Computed values

Q: What does DFT (r2SCAN) give for CaPtAl in Pnma?
A: The bulk modulus is 90 GPa.

Task: estimate the DFT (r2SCAN) result for SrYGaS4 in P21/m.
Answer: volume 24 Å³/atom

Q: What does DFT (r2SCAN) give for Li5PSe4F2 in Amm2?
A: The mean Bader charge (Li) is 0.90 e, the mean Bader charge (P) is 0.54 e, the mean Bader charge (Se) is -0.80 e and the mean Bader charge (F) is -0.94 e.

Task: estimate the DFT (r2SCAN) result for MgRh3Si7 in R-3c.
Answer: field gradient Vzz (Mg) 0.49 ×10²¹ V/m², field gradient's asymmetry (Mg) 0.00, quadrupole coupling size (Mg) 2.36 MHz, highest NQR line (Mg) 0.709 MHz, field gradient Vzz (Rh) -1.74 ×10²¹ V/m² and field gradient's asymmetry (Rh) 0.14

Q: What does DFT (r2SCAN) give for GdCrPoO6 in P-31c?
A: The Curie Weiss temperature is -64 K.

Task: estimate the DFT (r2SCAN) result for NaAlSe2 in C2/c.
Answer: energy above hull 0.0 meV/atom, cohesive energy 3.66 eV/atom and density 3.45 g/cm³

Task: estimate the DFT (r2SCAN) result for TaFePd6 in P4/mmm.
Answer: field gradient Vzz (Ta) -4.00 ×10²¹ V/m², field gradient's asymmetry (Ta) 0.00, quadrupole coupling size (Ta) 307 MHz, highest NQR line (Ta) 65.7 MHz, field gradient Vzz (Fe) -1.18 ×10²¹ V/m² and field gradient's asymmetry (Fe) 0.00

Task: estimate the r2SCAN+rVV10 result for Sr6Te3Se2S in C2/m.
Answer: mean Bader charge (Sr) 1.50 e, mean Bader charge (Te) -1.46 e, mean Bader charge (Se) -1.52 e and mean Bader charge (S) -1.55 e